formula & symmetry & theory & result \\
\hline
Hf$_{2}$BiSb & P4mm & r2SCAN & reflectivity at 450 nm 45 %; reflectivity at 550 nm 47 %; reflectivity at 633 nm 49 %; reflectivity at 650 nm 49 % \\
Mg2ScUN4 & P2/m & r2SCAN & mean Bader effective charge Q$_{B}$ of Mg 1.71 e; mean Bader effective charge Q$_{B}$ of Sc 1.90 e; mean Bader effective charge Q$_{B}$ of U 2.29 e; mean Bader effective charge Q$_{B}$ of N -1.90 e \\
iron(II) diphosphate & P2$_{1}$/c & r2SCAN+U & bulk modulus K 104 GPa \\
TlVAsO6 & C2 & r2SCAN & average volume per atom 11.3 Å3/atom \\